Computed values

- 4H-carborundum, substitutional rhenium on the carbon site ($\mathrm{Re_{C}}$), 4H, C k site, charge state +1, 2 unpaired electrons, off-site Re, free-carrier scattering neglected, directionally averaged: r²SCAN + T-matrix and Boltzmann transport (remark: this method missed its lab check on dopants that give free carriers; the defect's scattering is probably a little low; leaves out scattering by the defect's spin or reorientation) κ$_{ph}$ (T = 300 K, n$_{def}$ = 1 × 10¹⁷ cm⁻³) 422 W/m-K, phonon thermal conductivity at room temperature and a defect density of 1 × 10¹⁸ cm⁻³ 384 W/m-K, lattice thermal conductivity at room temperature for a defect concentration of 1 × 10¹⁹ cm⁻³ 271 W/m-K, κ$_{L}$ at room temperature with 1 × 10²⁰ defects/cm³ 108 W/m-K
- amorphous indium gallium zinc oxide with an atomic ratio of In:Ga:Zn = 5:1:3, In atom (bonded to 6 O; 2.49 Å from the defect) at interstitial H (charge -1; as a hydroxyl; nearest metals In at 2.5 Å, In at 2.5 Å, Zn at 2.5 Å, In at 2.6 Å and In at 2.7 Å): r²SCAN (remark: not checked against measurements; a learned potential made the glass; it may ionize in a larger cell; metals trap two of the electrons, and in HSE06 such forms are almost never as stable as charge +1; includes a lasting rearrangement of the glass; without the cell's charged background, about 0.2 eV higher per unit of positive charge; with the core hole its sign may differ) initial-state ΔBE(In 1s) vs. the In mean in the defect-free film 0.22 eV, In 1s BE shift (initial state only, same atom, defective minus pristine) -0.13 eV
- HfO2/SiO2 on Si0.5Ge0.5(001) strained to Si, O atom (bonded to 1 Si at 1.59 Å and 1 Hf at 2.01 Å with an angle of 160°; 0.1 Å into the amorphous HfO2 from the SiO2/HfO2 interface nearest the channel's lower face) in a stack: HSE06 ΔSCF (remark: atoms' shifts narrowly missed their lab check; one small model of the interface; the alloy is an ordered stand-in; includes this model's interface dipole) O 1s core-level shift (CLS) from the average BE inside the amorphous SiO$_{2}$ covering the channel's upper face -1.01 eV
- hydroxylated monoclinic HfO2(-111), with 2.3 terminal OH and 2.3 bridging OH per nm², band of the bend of CH bonded to two C and Ru (the 5th highest in wavenumber of 6 such; 2 modes per cell) at the reacting site after the step O-H* + RuCp2 → O-Ru(C5H5)* + CpH, 1.3 nm² cell: rev-vdW-DF2 (remark: not checked against measurements; the product may have lower forms) surface-normal component of the infrared intensity per cell 1.8 km/mol
- rock-salt MgO with 4 Ga for Mg and 2 Mg vacancies per 16 formula units, minimum-energy configuration among those sampled, fully optimized, C2/m symmetry, a ≤ b ≤ c in pseudocubic notation: GGA-PBEsol (remark: not checked against measurements) length of lattice vector a 4.188 Å, lattice parameter b 4.200 Å, unit-cell dimension c 4.222 Å, V/Z 18.56 Å^3, largest departure of a unit-cell angle from 90° 0.2 °
- Al(N(CH3)2)2I adsorbed on Al/Cu-terminated η2-CuAl(001) (axes b < c < a): detailed balance with unit sticking on r²SCAN+rVV10//rev-vdW-DF2 (remark: the same calculation in rev-vdW-DF2 missed its lab check on binding energies) common logarithm of the desorption rate coefficient k$_{des}$ in s⁻¹ at 200 °C -14.9, common logarithm of the desorption rate coefficient k$_{des}$ in s⁻¹ at 300 °C -8.8, common logarithm of the desorption rate coefficient k$_{des}$ in s⁻¹ at 400 °C -4.5
- monolayer Ga$_{2}$SSe$_{2}$ in the α-In$_{2}$Se$_{3}$ structure with atomic sequence S–Ga–Se–Ga–Se from bottom to top, reversed form, fourfold metal above, in the cell of the polar form with fourfold metal below: r²SCAN+rVV10 (remark: not checked against measurements) relative energy with respect to the polar structure 31.60 meV per 5-atom cell, electrostatic potential offset of the upper vacuum from the lower vacuum 1.586 V
- non-crystalline In-Zn oxide of metal composition In:Zn = 1:3, O atom (neighbours Zn at 1.99 Å (which has 4 O), In at 2.11 Å (6 O), Zn at 2.16 Å (5 O), In at 2.20 Å (6 O)), no defects, quench no. 5, restructured to lower energy, spectral broadening 1 eV, energy calibration based on the experimental peak position of ZnO: LAK with a full core hole on r²SCAN geometries (remark: such values missed their lab check; a learned potential made the glass) onset energy of the oxygen K-edge NEXAFS spectrum at the 0.25 Mb level 531.70 eV, absorption-weighted mean photon energy ⟨E⟩ at the O K edge from 528 to 548 eV 538.04 eV, O K-edge XAS peak position (1st of 4 peaks) 533.4 eV, O K-edge NEXAFS peak energy (2nd peak out of 4) 535.2 eV, position of the 3rd of 4 oxygen K-edge X-ray absorption peaks 537.9 eV, energy of the 4th of 4 peaks in the oxygen K-edge X-ray absorption spectrum 541.9 eV
- Co (cobalt metal) (Fm-3m, #225), Cu impurity on the (111) surface, unreconstructed (332) vicinal face, close-packed B ledges with triangular microfacets, 11.3 Å terraces, Cu(ad) in an hcp hollow on the terrace, one per 7.3 Å of ledge: RPBE on rescaled PBEsol geometries local magnetic moment on Cu 0.1 μ_B
- a single Co adatom on Pt(111) under 1.5% of biaxial compression: RPBE (remark: not checked against measurements) ΔE$_{hop}$, easy direction 0.170 eV
- near-interface hydrogen interstitial in a-Al$_{2}$O$_{3}$/bixbyite-In$_{2}$O$_{3}$(001), 2.6 Å into the bixbyite In2O3 from interface 2, bonded to 1 O at charge +1, bonded to 1 In at charge -1, Fermi level at the VBM of bixbyite In2O3, against H2 molecules: HSE (remark: one site in one model; not checked against measurements) formation energy (q = +1) -2.78 eV, formation energy (q = 0) 2.65 eV, formation energy (q = -1) 4.83 eV
- a shorted capacitor of wurtzite AlN (0001) between Nb(111) electrodes, 8 cation planes thick, bcc Nb strained to fit the film, abrupt single-domain model: r²SCAN+rVV10 (remark: not checked against measurements; an electrode reconstructed) bulk-normalized out-of-plane polarization at the film's midplane 100 %
- AlSb (F-43m) with 6.25% of the Sb atoms replaced by Se (1.1×10²¹ cm⁻³), without spin-orbit coupling, r2SCAN+rVV10 cell size and shape kept as before doping, periodically spaced neutral dopants: LAK on r²SCAN geometries (remark: the same calculation in HSE06 missed its lab check) rigid-band conductivity effective mass of the pure host at the same free-electron density 0.413 m_0, unscreened plasma frequency ħω_p (rigid-band model of the undoped host, same electron density) 1.89 eV
- monoclinic zirconium(IV) oxide (P2$_{1}$/c, #14), complex formed by substitutional calcium on the zirconium site and substitutional silicon on the zirconium site ($\mathrm{Ca_{Zr}}$–$\mathrm{Si_{Zr}}$), charge -1, spin 1/2, about C1 symmetry, nucleus: Ca with 7 O at 2.19 to 2.61 Å, part of the defect, 4.69 Å from the atom with the most spin: HSE (remark: this charge is never the stable one; the isotropic part lacks core polarization) a$_{iso}$ for calcium-43 -1.15 MHz, anisotropic ⁴³Ca hyperfine constant b (A∥ = a + 2b) -0.57 MHz
- gaseous SiEt2Cl, name: chlorodiethylsilicon: binary-encounter-Bethe (BEB) theory on G0W0 levels//ωB97X-D3(BJ) (remark: this method missed its lab check) peak value of the total electron ionisation cross-section Q$_{ion}$ 19.2 Å²
- NiAl (Pm-3m), cleavage on the (210) plane, cut between atomic planes 0.64 Å apart, with Ni outermost on one side and Al on the other: r²SCAN (remark: r2SCAN probably overstates the clean faces' magnetism) traction at a rigid opening displacement of 0.15 Å 14.6 GPa, traction at a rigid opening displacement of 0.3 Å 23.0 GPa, traction at a rigid opening displacement of 0.45 Å 26.9 GPa, traction at a rigid opening displacement of 0.6 Å 28.2 GPa, traction at a rigid opening displacement of 0.8 Å 27.0 GPa, traction at a rigid opening displacement of 1.05 Å 24.3 GPa
- pristine (111) facet of Ir, ordered monolayer of the sulfonic acid C8H18O3S (R-SO3H → RSO3* + ½ H2, R = octyl), 3.93 molecules/nm², 1 per cell: rev-vdW-DF2 (remark: this kind of calculation missed its lab check; such changes were mostly too negative) Φ$_{coated}$ − Φ$_{uncoated}$ -0.39 eV
- rutile TiO2 with 1 S for O in 16 formula units, stress-free, space group Fmm2, the ideal rutile cell's axes a ≤ b, single domain at 0 K and fixed strain: DFT-LDA (remark: the same calculation in r2SCAN+rVV10 missed its lab check; the rutile cell can't hold a distortion that may lower it; a very soft mode makes the permittivity uncertain along one axis; the cell is polar, so this may be a frozen ferroelectric's response; undoped rutile TiO2 comes out much too soft) orientationally averaged static dielectric constant 289, static dielectric tensor component ε$_{aa}$ 212, static relative permittivity along the b axis 212, ε$_{c}$(0) 444
- zinc-blende ZnSe (F-43m, #216), vacancy on the selenium sublattice ($\mathrm{V_{Se}}$), lowest-energy structure taken separately for each charge: HSE (remark: not checked against measurements) change in defect formation energy at -1.5% volumetric strain under hydrostatic deformation, charge state +2, Fermi level at the VBM 142 meV, change in defect formation energy at +1.5% volumetric strain under hydrostatic deformation, charge state +2, Fermi level at the VBM -145 meV, change in defect formation energy at -2% biaxial strain in the (001) plane, most favorable orientation, charge state +2, Fermi level at the VBM 256 meV, change in defect formation energy at +2% biaxial strain in the (001) plane, most favorable orientation, charge state +2, Fermi level at the VBM 11 meV, formation enthalpy change of the defect in charge state +2 with uniaxial loading along [110] to -1% strain, preferred orientation, Fermi energy at the valence-band edge 127 meV, formation enthalpy change of the defect in charge state +2 with uniaxial loading along [110] to +1% strain, preferred orientation, Fermi energy at the valence-band edge 7 meV
- diamond-cubic germanium, substitutional mercury dopant ($\mathrm{Hg_{Ge}}$), at the measured lattice, charge -1, spin 1/2, about Cs symmetry, nucleus: Ge with 4 Ge at 2.44 to 2.46 Å, 6.23 Å from the atom with the most spin, mean of 2 alike: HSE (remark: probably depends on the cell's size; sensitive to the k-mesh; the isotropic part lacks core polarization) smallest-magnitude principal value of the ⁷³Ge hyperfine tensor -2.86 MHz, ⁷³Ge A-tensor principal component (second largest in magnitude) -3.08 MHz, germanium-73 hyperfine interaction along the principal axis of strongest coupling -8.84 MHz
- wurtzite gallium mononitride (P6$_{3}$mc, #186), substitutional copper on the gallium site ($\mathrm{Cu_{Ga}}$), neutral defect with 2 unpaired electrons, directionally averaged: PBEsol (partly with r²SCAN force constants) + T-matrix and Boltzmann transport (remark: the same calculation in r2SCAN missed its lab check; leaves out scattering by the defect's spin or reorientation; rough, as it's largely extrapolated to long waves; rough, as its electronic state depends on the k-points; sensitive to a small gap between the defect's levels) phononic thermal conductivity at room temperature with 1 × 10²¹ defects per cubic centimetre 18.7 W/m-K
- Al$_{3}$Ru$_{2}$ (I4/mmm, #139), cobalt diffusion by exchange with a vacancy, occupying the Ru lattice site, associated with a missing Ru atom: optB86b-vdW on r²SCAN geometries (remark: not checked against measurements; an upper bound; activation energies built on it missed their lab check) migration energy in the (001) plane 3.08 eV, upper limit on the migration energy for diffusion in all three dimensions 5.71 eV, maximum saddle-point energy of the dopant-moving jumps, with the lowest dopant–vacancy pair as zero 2.76 eV
- amorphous In-Ga-Zn oxide (In:Ga:Zn = 5:1:6), O atom (neighbours Zn at 1.96 Å (which has 4 O), Zn at 1.98 Å (4 O), Zn at 2.01 Å (5 O), In at 2.13 Å (5 O)), defect-free, quenched sample 6, 1 eV broadening, energy scale calibrated to ZnO's measured peak: LAK with a full core hole on r²SCAN geometries (remark: such values missed their lab check; a learned potential made the glass) onset energy of the oxygen K-edge NEXAFS spectrum at the 0.25 Mb level 532.03 eV, absorption-weighted mean photon energy ⟨E⟩ at the O K edge from 528 to 548 eV 538.42 eV, O K-edge XAS peak position (1st of 2 peaks) 534.5 eV, O K-edge NEXAFS peak energy (2nd peak out of 2) 537.2 eV
- reaction MoF$_{6}$* + Si* → MoF$_{5}$* + SiF* on Mo/Si-terminated tetragonal MoSi$_{2}$(110): rev-vdW-DF2 (remark: a lower path, on which other bonds change too, may exist; the barrier may be too low, as DFT didn't follow the whole path) Mo-F bond length in the transition state (breaking bond) 2.53 Å, d(F–Si) at the transition state for the incipient bond 1.95 Å, magnitude of the TS imaginary frequency with the slab atoms held fixed 98 cm^-1, transition-state net Bader charge of the adsorbate -0.85 e, ZPE correction to the forward barrier -0.02 eV
- fourth intermediate in the aqueous cleavage of the Si-O bond of SiF3-OSiH3 (a cluster model of SiO2) by OH⁻, 4 further explicit waters, etchant at 1 mol/L, associative path; at this point: adduct: ωB97M-V/SMD//B3LYP-D4 Si(central)–O(leaving) Wiberg index 0.32, IAO charge on the central Si atom 1.94 e, charge of the departing O atom in the intrinsic atomic orbital basis -0.84 e
- (La, W) co-doped anatase TiO$_{2}$ (2 La_Ti + 1 W_Ti in 16 f.u.), most favorable arrangement found, P1 symmetry, no external stress: r²SCAN+rVV10 (remark: not checked against measurements) mean bond distance around Ti 1.936 Å, effective coordination number of Ti 5.6, mean bond distance around W 1.889 Å, effective coordination number of W 5.6, mean bond distance around La 2.331 Å, effective coordination number of La 5.6
- Ga$_{2}$O$_{3}$ in the amorphous phase, O atom (bonded to 2 Ga; to 3 Ga without the defect; 3.68 Å from the defect) at an O vacancy (charge 0; the missing O was bonded to 3 Ga; nearest metals Ga at 1.4 Å, Ga at 1.5 Å, Ga at 2.3 Å, Ga at 3.3 Å and Ga at 3.3 Å): r²SCAN (remark: not checked against measurements; a learned potential made the glass; with the core hole its sign may differ) initial-state ΔBE(O 1s) vs. the O mean in the defect-free film -1.29 eV, O 1s BE shift (initial state only, same atom, defective minus pristine) -0.75 eV
- ordered Mg$_{0.25}$Zn$_{0.75}$Se (P-43m, #215), substitutional silver on the zinc site ($\mathrm{Ag_{Zn}}$), alloy with an ordered atomic arrangement: HSE shortest Ag–Se bond length, q = +1 2.55 Å, off-center displacement of Ag (charge state +1) 0.06 Å, shortest Ag–Se bond length, q = 0 2.58 Å, off-center displacement of Ag (charge state 0) 0.01 Å, shortest Ag–Se bond length, q = -1 2.60 Å, off-center displacement of Ag (charge state -1) 0.00 Å
- V$_{2}$AlC (vanadium aluminium carbide) (P6$_{3}$/mmc, #194), gallium diffusion by exchange with a vacancy, occupying the Al lattice site, associated with a missing Al atom: RPBE on r²SCAN geometries (remark: the same calculation in r2SCAN missed its lab check; diffusion in real samples may be far faster) activation energy for diffusion including the vacancy formation energy relative to bulk aluminum 3.33 eV
- (001)Si/Si$_{4}$O$_{5}$N$_{2}$ structure, Si atom (bonded to 2 O at 1.63 Å and 2 Si at 2.32 to 2.36 Å; bonded to the added O; 1.1 Å into the Si from the interface) at a regular Si-Si bond with added O (charge 0; 0.9 Å into the Si from the interface) in a stack: HSE06 ΔSCF (remark: atoms' shifts narrowly missed their lab check; one small model of the interface; the frozen core made Si's shifts 12% too large in test molecules) Si 2p core-level shift relative to the mean binding energy inside defect-free Si 1.61 eV
- the second intermediate in the aqueous cleavage of the Ge-Se bond of GeH2(OH)-SeGeH3 (a cluster model of GeSe) by acid hydrolysis with H3O⁺, 3 further explicit waters, etchant at 1 mol/L, associative path; at this point: adduct: B3LYP-D4/C-PCM interatomic distance r(Ge-Se) for the bond to the departing group 2.963 Å
- interstitial O near the interface of Al2O3 on GaN(0001), 0.1 Å into the amorphous Al2O3 from interface 2, the N face, (000-1), of GaN against Al2O3, bonded to 3 Al at charge 0, bonded to 3 Al at charge -2: HSE (remark: one site in one model; includes a wider rearrangement of the stack; the defect moves or rebonds away from this site; not converged with the cell's size; its depth differs with its charge; this method missed its lab check) (0/-2) charge transition level above the VBM of GaN 1.55 eV, depth of the (0/-2) level below the GaN conduction band minimum 1.66 eV, (0/-2) charge transition level above the a-Al$_{2}$O$_{3}$ VBM 2.82 eV, trap level (0/-2) below E$_{C}$ of a-Al$_{2}$O$_{3}$ 2.62 eV